formula	case	theory	remark	result
a free-standing (100) film of 6 cation layers cut from non-polar orthorhombic (Pbcn) Hf0.5Zr0.5O2	indexed on a 4.9 × 5.7 × 5.2 Å cell, Hf and Zr in alternate planes, at -1.5% biaxial strain, bare	one-shot HSE06 on r²SCAN+rVV10 orbitals and geometries	not checked against measurements; it may have no barrier to the lower form; only metastable; the k-mesh can miss a band edge	ionisation energy (face with the higher vacuum level) 8.45 eV; ionisation energy (face with the lower vacuum level) 8.01 eV; electron affinity (face with the higher vacuum level) 3.20 eV; electron affinity (face with the lower vacuum level) 2.76 eV; calculated band gap (counting any surface states) 5.24 eV
a free-standing (101) film of 5 cation layers cut from tetragonal (P42/nmc) HfO2	indexed on a 3.6 × 3.6 × 5.2 Å cell, with 4 × (O added as a peroxide) on each face per 45 Å² cell	one-shot HSE06 on r²SCAN+rVV10 orbitals and geometries	not checked against measurements; the film left that phase as it relaxed, and what it became depends on the search; the k-mesh can miss a band edge	ionisation energy (face with the higher vacuum level) 8.40 eV; ionisation energy (face with the lower vacuum level) 8.26 eV; electron affinity (face with the higher vacuum level) 3.30 eV; electron affinity (face with the lower vacuum level) 3.17 eV; calculated band gap (counting any surface states) 5.10 eV
free-standing (111) slab of cubic (Fm-3m) ZrO2 with 5 cation layers	at +1.5% biaxial strain, bare, held to its symmetry	one-shot HSE06 on r²SCAN+rVV10 orbitals and geometries	not checked against measurements; keeps its phase only while its symmetry is held; the k-mesh can miss a band edge	ionisation energy (mean of both faces) 7.75 eV; electron affinity (mean of both faces) 2.55 eV; calculated band gap (counting any surface states) 5.19 eV
suspended 6-cation-layer-thick TiO2 membrane cut parallel to the (001) plane of anatase (I41/amd)	bare	HSE06 on r²SCAN+rVV10 geometries	not checked against measurements; the k-mesh can miss a band edge	ionisation energy (mean of both faces) 7.49 eV; electron affinity (mean of both faces) 4.17 eV; calculated band gap (counting any surface states) 3.32 eV
a free-standing (100) film of 6 cation layers cut from rutile (P42/mnm) SnO2	2×1 cell, with 2 × (O replaced by NH) on each face per 30 Å² cell	one-shot HSE06 on r²SCAN+rVV10 orbitals and geometries	this method missed its lab check; sensitive to the arrangement of H; the k-mesh can miss a band edge	ionisation energy (from the bulk band edge, face with the higher vacuum level) 8.08 eV; ionisation energy (from the bulk band edge, face with the lower vacuum level) 7.03 eV
freestanding Ga2O3 membrane with (100) faces and 8 cation layers, taken from the β polymorph (C2/m)	indexed on a 12.2 × 3.0 × 5.8 Å cell, bare	one-shot HSE06 on r²SCAN+rVV10 orbitals and geometries	this method missed its lab check; the k-mesh can miss a band edge	ionisation energy (from the bulk band edge, mean of both faces) 8.17 eV